Simulation summary

crystal & space group & system & method & remark & ionization potential [eV] & experimental value \\
\hline
ordered Mg₀.₂₅Zn₀.₇₅S & No. 31 & (1 0 0) face, 9.6 Å film & HSE06@PBE & - & 6.95 & - \\
α-TiNBr & Pmmn & sheet, 2 layers & RPBE & - & 5.98 & - \\
YCl₃ & No. 12 & 2D slab, 2 layers & HSE06@PBE & - & 9.26 & - \\
HgSO4 & Pmn21 & sheet, 1 layer & revPBE+D3(BJ) & - & 7.25 & - \\
ferroelectric orthorhombic HfO₂ & - & (1 0 0) face, 10.4 Å film & AM05 & - & 6.98 & - \\
Sn₃SeTe₂ & No. 164 & (112̄0) face, 4.5 Å film & DFT-PBE & - & 4.70 & - \\
wurtzite MgSe & - & (112̄0) face, 8.4 Å film & HSE06@PBE & - & 6.91 & - \\
BiSbSTe₂ & No. 160 & 2D slab, 3 layers & HSE06@PBE & doubtful & 4.81 & - \\
AlAs & - & (1 1 0) face, 18.2 Å film & HSE06@PBE & - & 5.73 & AlAs (F-43m): ionisation energy = 6 eV \\
LiSbSe₂ & No. 11 & (0 1 0) face, 11.5 Å film & rev-vdW-DF2 & - & 5.14 & - \\
Al2PAs & P-4m2 & (100) surface, 17.9 Å film & DFT-HSE06 & - & 5.93 & - \\
hexagonal MoTe₂ & - & 2D slab, 2 layers & rev-vdW-DF2 & - & 5.03 & MoTe2 (P63/mmc): ionisation energy = 4.9 eV ((0001) face, photoemission) \\